First-principles data

We ran harmonic transition-state theory on rev-vdW-DF2 on the step from cyclo[C(CHCH₂)CHCHCHCHCH]* and O* (initial state) to cyclo[C(CHCH)CHCHCHCHCH]* and OH* (final state) on the Ru(101̄1) facet (remark: this method missed its lab check on barriers) and found that its 200 °C forward rate constant per site at unit coverages, log10(k/s⁻¹) is -0.6, its 300 °C forward rate constant per site at unit coverages, log10(k/s⁻¹) is 1.8, its 400 °C forward rate constant per site at unit coverages, log10(k/s⁻¹) is 3.5 and its log10 of the backward rate constant in site⁻¹ s⁻¹ at 300 °C and unit coverages is 4.7.
We ran harmonic transition-state theory on optB88-vdW//rev-vdW-DF2 on COH(ads) → OH(ads) + C(ads) on Mo(321) (remark: the same calculation in rev-vdW-DF2 missed its lab check on barriers) and found that its log10(k_f/s⁻¹) at 200 °C is 10.5, its log10(k_f/s⁻¹) at 300 °C is 11.0, its log10(k_f/s⁻¹) at 400 °C is 11.3 and its log10 of the backward rate constant in site⁻¹ s⁻¹ at 300 °C and unit coverages is -5.3.